DFT results

HSE run on In3GaAs3Sb (space group Pm), -0.75% uniaxial strain along [001] finished: theoretical VBM–CBM gap = 0.00 eV
HSE03 run on InAlPSb (space group Pmm2) finished: theoretical VBM–CBM gap = 0.71 eV
HSE run on InGa3NAs3 (space group Pm), +3% equibiaxial strain in (010), other strain components zero finished: theoretical VBM–CBM gap = 0.00 eV
DD-r²SCANH run on Ca2Sn3O8 (space group C2/m) finished: theoretical VBM–CBM gap = 5.78 eV
HSE run on Ag2FeSnS4 (space group Fmm2) finished: theoretical VBM–CBM gap = 1.75 eV
mTASK run on ZrSn2S5Se (space group P3m1), at the lattice parameters of TiSn2S5Se finished: theoretical VBM–CBM gap = 1.05 eV
HSE run on Cd2Zn2SeS3 (space group C2) finished: theoretical VBM–CBM gap = 2.37 eV
WC run on ordered Ta0.5Nb0.5C (space group P-6) finished: theoretical VBM–CBM gap = 0.00 eV